4H-germanium carbide, -3% [0001] uniaxial strain | PBEsol | electron effective mass m*: 0.34 mₑ
CaTiN$_{2}$O$_{8}$ (space group P$\bar{3}$) | r2SCAN | bulk modulus B$_{0}$: 79 GPa
Ag$_{4}$Cl$_{2}$IBr (space group I$\bar{4}$) | r2SCAN+rVV10 | reciprocal of the direction-averaged inverse hole effective mass: 0.731 mₑ
SrMg$_{2}$Zn$_{2}$ (space group I4/mmm) | r2SCAN | average DOS within approximately ±0.2 eV of the Fermi level: 0.564 states/eV per atom
Ru$_{6}$CoCu (space group Pm$\bar{3}$) | PBEsol | V/N: 13.1 A^3/atom
CsCdCl$_{2}$Br (space group P4/mmm) | PBEsol | shear modulus (VRH average): 15.15 GPa | modulus of elasticity (Hill average): 39.51 GPa | c$_{11}$: 61.22 GPa | c$_{12}$: 22.66 GPa | c$_{13}$: 18.57 GPa
NbNi$_{3}$Te$_{4}$ (space group P$\bar{4}$3m) | PET-OMat-S (machine-learned potential) | E$_{form}$: -0.26 eV atom⁻¹
A15 Ta$_{3}$Sn, biaxially strained by +1% in the (110) plane | PBEsol | average DOS within approximately ±0.2 eV of the Fermi level: 1.120 states/eV per atom | total energy per atom referenced to zero strain: 2.071 meV/atom | ⟨σ$_{∥}$⟩ (tension positive): 1.815 GPa
Mn2 P2 Y1 (space group I4/mmm) | MACE-MPA-0 (machine-learned potential) | bulk modulus B$_{0}$: 141 GPa
V6MnCo (space group Amm2) | MACE-MPA-0 (machine-learned potential) | bulk modulus B$_{0}$: 206 GPa
MoCo2NiSi5 (space group Cm), +0.5% uniaxial strain along [001] | r2SCAN | V/N: 13.2 A^3/atom
Ru$_{7}$Al (space group Fm$\bar{3}$m), under +2.25% shear between [110] and [001] | PET-MAD-S 1.6 (machine-learned potential) | total energy per atom referenced to zero strain: 3.556 meV/atom | shearing stress (τ): 3.706 GPa
CaLiSeF (space group P4/nmm), lattice fixed to that of SrLiSeF | PET-MAD-S 1.6 (machine-learned potential) | bulk modulus B$_{0}$: 34 GPa
Cs$_{3}$PSeS$_{2}$ (space group Cc) | r2SCAN | electron effective mass m*: 0.69 mₑ
NbRu$_{5}$CoAl$_{5}$ (space group I$\bar{4}$m2), external pressure of 6 GPa | rev-vdW-DF2 | calculated E$_{g}$: 0.00 eV
CrCo$_{2}$NiN (space group P4/mmm) | PBEsol+DMFT | maximum long-time d-shell magnetic moment in the paramagnetic phase: 1.353 μB | maximum instantaneous local moment of a d shell: 2.433 μB | mass enhancement m*/m: 2.261
BaAg$_{2}$SiO$_{3}$Se (space group Cmm2), +2% equibiaxial strain in (100), other strain components zero | r2SCAN | electron effective mass m*: 0.35 mₑ
indium monotelluride (space group Pm$\bar{3}$m), external pressure of 6 GPa | PBEsol | average DOS within approximately ±0.2 eV of the Fermi level: 0.604 states/eV per atom | Fermi velocity averaged over the Fermi surface: 8.718 10⁵ m/s
germanium ditelluride (space group I4/mcm) | MACE-MPA-0 (machine-learned potential) | E$_{form}$: 0.02 eV atom⁻¹
GaAl$_{4}$PAs$_{4}$ (space group R3m) | PBEsol | E$_{form}$: -0.43 eV atom⁻¹
Cs4Ag2PAs (space group Amm2) | MS2 (remark: doubtful: it includes the strain energy of another functional's geometry) | E$_{form}$: -0.34 eV atom⁻¹
SbAsSe (space group P4/nmm) | mBEEF | V/N: 22.6 A^3/atom
bismuth monotelluride (space group Fm$\bar{3}$m) | r2SCAN | Fermi velocity averaged over the Fermi surface: 11.98 10⁵ m/s
Na$_{2}$Al$_{2}$SeS$_{3}$ (space group C2) | r2SCAN | V/N: 23.2 A^3/atom
TaMnCoAl (space group F-43m), +2.4% biaxial strain in the (110) plane | PET-OMat-S+D3(BJ) (machine-learned potential) | total energy per atom referenced to zero strain: 19.00 meV/atom | ⟨σ$_{∥}$⟩ (tension positive): 9.457 GPa
SnGeS2Se2 (space group Cm), +2% biaxial strain in the (100) plane, other dimensions held | rev-vdW-DF2 | reciprocal of the direction-averaged inverse hole effective mass: 0.746 mₑ | total energy per atom referenced to zero strain: 7.972 meV/atom | ⟨σ$_{∥}$⟩ (tension positive): 2.759 GPa
CsPdO$_{6}$Br (space group P312) | SevenNet-l3i5 (machine-learned potential) | c$_{44}$: 8.02 GPa | Poisson's ratio ν$_{H}$ in the Hill approximation: 0.331 | polycrystalline P-wave velocity: 3.916 km s⁻¹ | polycrystalline shear wave velocity: 1.966 km s⁻¹ | Debye temperature Θ$_{D}$ from the average sound velocity: 252.9 K
Hg$_{2}$MnPN$_{4}$ (space group Fmm2) | MACE-MPA-0 (machine-learned potential) (remark: doubtful: it relaxed to a cell whose proportions differ from the given one's by over 8%) | V/N: 13.3 A^3/atom
beta-gallium(III) selenide, ε = +1% along [010], all other strain components zero | r2SCAN | total energy per atom referenced to zero strain: 0.355 meV/atom | tension-positive uniaxial stress: 0.582 GPa
cesium lead bromide (space group P4/mbm) | r2SCAN | 50th-percentile optical transition energy: 6.025 eV
Mn$_{4}$Rh$_{4}$CoIr$_{3}$Si$_{4}$ (space group P$\bar{4}$3m) | LDA | average DOS within approximately ±0.4 eV of the Fermi level: 0.693 states/eV per atom | degree of spin polarisation around E$_{F}$: -21.73 % | highest spin moment of any atom: 3.392 μB
Na$_{3}$AuS$_{2}$ (space group R32), lattice fixed to that of Ag$_{3}$AuS$_{2}$ | PBEsol | mean nearest-neighbour (NN) spacing: 2.367 Å | Na-site bond length averaged over the 2 nearest neighbours: 2.480 Å